formula; case; theory; remark; CTL (+1/0) referenced to the VBM of single-layer WS2 [eV]
interstitial hydrogen near the interface between amorphous HfO2 and monolayer WS2; 0.4 Å into the monolayer WS2 from interface 1, bonded to 1 O at charge +1, bonded to 1 Hf at charge -1; r²SCAN+rVV10; "one site in one model; one charge is only metastable; the same calculation in HSE06 missed its lab check"; 3.53